Computed values

At the r²SCAN+rVV10 level, Au replacing Ag in La₂AgCu₃ [Fmmm] (1 of 6 replaced) shows an average DOS within approximately ±0.4 eV of the Fermi level of 0.641 states/eV per atom.

According to HSE06, Cu replacing Sn in SnGe₃SeTe₃ [Pm] (1 of 4 replaced) has a calculated largest energy gap near the Fermi level of 0.621 eV and a calculated energy separation between the highest filled and lowest empty states of 0.000 eV.